Simulation summary

formula; symmetry; system; method; remark; result
amorphous Ga-Zn oxide (Ga:Zn = 1:2); -; Zn atom (bonded to 4 O at 1.90 to 2.04 Å), defect-free, quenched sample 4; r²SCAN; "such values missed their lab check; a learned potential made the glass; the sign means little, as η is near 1"; "⁶⁷Zn NQCC (C_Q) 24.1 MHz; asymmetry η_Q of the quadrupole coupling tensor 0.90"
a Ga dangling bond (backed by two As and one O) near the interface of Al2O3 on cation-terminated In0.5Ga0.5As(001); -; 0.5 Å into the In0.5Ga0.5As from interface 1, the upper cation-terminated (001) face of In0.5Ga0.5As against Al2O3, total charge 0, reaction: among the atoms of Ga• + HCl, a step that breaks As-In, In-O, O-Al and Cl-H and forms In-O, In-Cl, Ga-H and Al-O; HSE06; "one path at one site in one model; a more direct path may be much lower; not checked against measurements"; transition-state energy, E_TS, with the bare neutral dangling bond and HCl in the gas phase as the energy zero 0.47 eV
c-indium oxide; -; Se dopant on an O site (Se_{O}), overall spin moment 1 μB when the defect charge is +5, 0 μB when it is +4; HSE06; "it has rearranged away from the named sites; one charge is never the lowest (negative U); an unsure charge correction; such energies were too low in their lab check"; vertical transition energy for radiative electron capture, initial charge state +5 1.48 eV
(111) face of germanium with one hydrogen atom chemisorbed on each outermost atom; -; "band of the rock of CH3 bonded to Si (mixed with the antisymmetric Si-C stretch of CH3 bonded to Si; the 2nd highest in wavenumber of 3 such; 2 modes per cell) at the reacting site after the step Ge-H* + SiMe3(NMe2) → Ge-SiMe3* + HNMe2, simulation cell of 1.2 nm²"; PBEsol; the product may have lower forms; intensity-weighted mean harmonic frequency 726 cm-1
surface obtained from hydroxylated MgO(111) (13.1 bridging OH per nm²) by 13.1 OH-to-F substitutions per nm²; -; removal of one surface atom as MgF2(g), cell area 0.92 nm²; RPBE//r²SCAN+rVV10; "not checked against measurements; an upper bound"; energy required for removal at the least strongly held site found, any ligands being taken from the surface 5.07 eV
Ru; P63/mmc; cleavage through a sheet of Hf on Ru sites in the (0001) plane, 3.95 Hf per nm² or 1 per 4 primitive cells of the plane, neutral cell, cut between atomic planes 2.13 Å apart; PBEsol on rescaled r²SCAN geometries; the same calculation in r2SCAN missed its lab check; "change in relaxed work of separation per Hf atom (bulk-to-surface segregation energy, negative if embrittling) -0.84 eV; relative change in relaxed W_sep vs. the pure crystal -8.7 %"
perovskite BaTiO₃ with 1 W substituting for Ti and 1 Ba vacancy per 8 formula units; -; lowest-energy arrangement found, stress-free, space group R3m, pseudocubic axes with a ≤ b ≤ c, single domain at 0 K, clamped strain; r²SCAN+rVV10 with PBEsol's Born charges and ε∞; "this method missed its lab check; seems to include a switch that may be irreversible; the cell is polar, so this may be a frozen ferroelectric's response"; "ΔD/(ε_0 ΔE) along c between E = ±1 MV/cm 133; field-induced polarisation along c at 1 MV/cm, stiffer sense 5.42 μC/cm2; U_stored (1 MV/cm, E ∥ c, stiffer polarity) 2.32 J/cm³; P(1 MV/cm) − P(0) along c in the softer sense 17.97 μC/cm2; volumetric energy density stored on charging to 1 MV/cm along c with the softer bias polarity 7.48 J/cm³"
zincblende ZnO with 2.08% of the anion sites occupied by Se; -; Zn₄₈O₄₇Se cell at its equilibrium lattice parameters; r²SCAN+rVV10; -; "CN_eff(Zn) 3.9; d_mean(Zn), bond length 1.970 Å; CN_eff(O) 4.0; d_mean(O), bond length 1.969 Å; CN_eff(Se) 4.0; d_mean(Se), bond length 2.335 Å"
amorphous oxide of In and Ga in the atomic ratio 1:5; -; O atom (bonded to 3 Ga at 1.83 to 2.04 Å) (the lower in coupling of 2 such), pristine, quenched model 3; HSE06 on r²SCAN geometries; "such values missed their lab check; a learned potential made the glass"; nuclear quadrupole coupling constant C_Q of ¹⁷O 5.71 MHz
the aqueous oxidation of the Ge-Si bond of GeH2F-SiH3 (a cluster model of SiGe) by HO2⁻; -; 3 further explicit waters, etchant at 1 mol/L, multistep oxidation; ωB97M-V/C-PCM//B3LYP-D4; "this method missed its lab check; no saddle was found, so a constrained structure stands in for it; in ωB97M-V/SMD it lies below a neighboring minimum, so is no barrier from that side"; ΔG_TS1 relative to the sum of the isolated reactants (Ge–O bond making, T = 25 °C) 10.2 kJ/mol
4H-SiC(0001) surface with each topmost Si atom terminated by one OH group; -; loss peak (mostly the O-H stretch of hydrogen-bonded OH bonded to Si) in the infrared difference spectrum (after less before, reacting groups only, field normal to the surface, 20 cm-1 line width) of the step O-H* + MoO2Cl2 → O-MoO2Cl* + HCl, simulation cell of 1.0 nm²; r²SCAN+rVV10; "not checked against measurements; an idealized termination; the product may have lower forms"; IR intensity loss per cell (equivalent single line of the same peak height) 93 km/mol
w-aluminum nitride; -; N–Ga defect pair (Nᵢ–Ga_{Al}), q = -3; r²SCAN; -; "atoms-in-molecules (AIM) charge of one aluminum atom 3.1 Å from the defect's center 2.40 e; mean Bader charge per atom for 4 N atoms lying 3.5 Å from the defect center -2.41 e; atoms-in-molecules (AIM) charge of one aluminum atom 4.4 Å from the defect's center 2.41 e"
hydroxylated anatase TiO2(001), with 4.7 terminal OH per nm²; -; "reaction O-H* + O-Ti(OH)3* → (O)2Ti(OH)2* + H2O (condensation; following O-H* + TiCl4 → O-TiCl3* + HCl and then O-TiCl3* + H2O → O-TiCl2(OH)* + HCl and then O-TiCl2(OH)* + H2O → O-TiCl(OH)2* + HCl and then O-TiCl(OH)2* + H2O → O-Ti(OH)3* + HCl; the grafted Ti is bonded to two O of the surface), 1.28 nm² cell"; HSE06-D3(BJ)//r²SCAN+rVV10; not checked against measurements; "activation energy 0.47 eV; ΔE‡_rev (adsorbed products) 0.11 eV"
fluorinated monoclinic-phase ZrO₂(1̄11) in a rearranged configuration carrying F, with O atoms replaced at an areal density of 3.0 nm⁻², each by 2 F; -; cell area 1.33 nm²; RPBE//r²SCAN+rVV10; a rebuilt layer, which a real surface needn't reach; vacuum level shift relative to the unmodified surface, referenced to the electrostatic potential deep in the slab -0.14 eV
wurtzite GaN; P63mc; interstitial Ir, charge +2, spin 1/2, about Cs symmetry, nucleus: Ga with 4 N at 1.90 to 1.92 Å, 3.49 Å from the atom with the most spin; HSE06; "this charge is never the stable one; the isotropic part lacks core polarization"; "gallium-69 contact hyperfine constant 1.82 MHz; Ga-69 dipolar hyperfine constant A_dip (A∥ = A_iso + 2A_dip) 5.82 MHz"
O vacancy near the interface of nitrided SiO2 on 4H-SiC(11-20); -; z = 5.3 Å into a-SiO₂ (z = 0 at interface 1), bonding neighbors: 2 Si; HSE06; "one site in one model; a metastable level; this method missed its lab check; includes rebonding"; "vertical (+2 → +1) level relative to the valence band maximum of 4H-SiC 3.74 eV; lattice relaxation energy following the vertical +2 → +1 transition 3.62 eV; ΔQ (+2/+1) 5.5 amu^½ Å"